DFT results

gaseous H3PO4, name: phosphoric acid
functional: r²SCAN-D4//ωB97X-D3(BJ)
remark: not checked against measurements
adiabatic ionisation potential (AIP): 10.28 eV